Computed values

Task: estimate the MACE-MPA-0 (machine-learned potential) result for MgSr₂O₂ClBr (I4mm, no. 107).
Answer: C44 20.28 GPa, isotropic Poisson ratio (VRH) 0.206, polycrystalline longitudinal elastic wave velocity vl 4.483 km/s, transverse wave speed cT in a polycrystalline solid 2.727 km/s and θD from elastic constants 328.4 K

Task: estimate the SevenNet-l3i5 (machine-learned potential) result for Ag₄AuZr (P6/mmm, no. 191).
Answer: C44 10.58 GPa, isotropic Poisson ratio (VRH) 0.383, polycrystalline longitudinal elastic wave velocity vl 3.404 km/s, transverse wave speed cT in a polycrystalline solid 1.480 km/s and θD from elastic constants 186.2 K

Task: estimate the SevenNet-l3i5 (machine-learned potential) result for InIrO₄ (I4₁md, no. 109).
Answer: C44 64.14 GPa, isotropic Poisson ratio (VRH) 0.370, polycrystalline longitudinal elastic wave velocity vl 5.590 km/s, transverse wave speed cT in a polycrystalline solid 2.540 km/s and θD from elastic constants 370.2 K

Q: What does PET-OMat-S (machine-learned potential) give for NiVTi₂ (P4/mmm, no. 123)?
A: The C44 is 57.87 GPa and the isotropic Poisson ratio (VRH) is 0.401.

Q: What does PET-MAD-S 1.6 (machine-learned potential) give for SnCd₂GeAs₄ (I4̄2m, no. 121)?
A: The C44 is 36.68 GPa, the isotropic Poisson ratio (VRH) is 0.299, the polycrystalline longitudinal elastic wave velocity vl is 4.090 km/s, the transverse wave speed cT in a polycrystalline solid is 2.191 km/s and the θD from elastic constants is 243.3 K.

Task: estimate the PET-MAD-S 1.6 (machine-learned potential) result for AlIn₆Sb₇ (I4̄m2, no. 119).
Answer: C44 29.83 GPa, isotropic Poisson ratio (VRH) 0.286, calculated Vickers hardness (empirical relation) 3.360 GPa, polycrystalline longitudinal elastic wave velocity vl 3.693 km/s, transverse wave speed cT in a polycrystalline solid 2.021 km/s and θD from elastic constants 206.8 K

Q: What does DFT (LDA) give for Ga₃CuAs₂Se₂ (P4̄m2, no. 115)?
A: The C44 is 47.94 GPa, the isotropic Poisson ratio (VRH) is 0.285, the polycrystalline longitudinal elastic wave velocity vl is 4.704 km/s, the transverse wave speed cT in a polycrystalline solid is 2.578 km/s and the θD from elastic constants is 306.7 K.

Q: What does WC give for MgNaSb (F4̄3m, no. 216)?
A: The C44 is 20.89 GPa, the isotropic Poisson ratio (VRH) is 0.245, the polycrystalline longitudinal elastic wave velocity vl is 4.323 km/s, the transverse wave speed cT in a polycrystalline solid is 2.512 km/s and the θD from elastic constants is 273.9 K.